{"formula": "elementary step HI_ad → H_ad + I_ad on the Ru(0001) surface in the presence of 2.0 coadsorbed CH₂CHCHCH₂ per nm²", "case": "cell cross-section 1.02 nm^2", "xc": "harmonic transition-state theory on rev-vdW-DF2", "remark": "this method missed its lab check on clean surfaces' barriers; any barrier to entering the layer is left out", "log10 of the reactive sticking probability at 300 °C, assuming no blocking by the layer": 0.0}
{"formula": "reaction TaCp(NH)* + H* → Ta(NH)* + CpH* on N-terminated ε-TaN(10-11)", "xc": "optB88-vdW//rev-vdW-DF2", "remark": "the same calculation in rev-vdW-DF2 missed its lab check; the saddle has no imaginary mode on a rigid slab; the surface itself rearranges; the saddle is only one stage's, and another may be higher; DFT didn't follow the whole path; the saddle is mainly another motion than the bond's breaking", "energy barrier measured from the isolated adsorbed reactants [eV]": 3.66}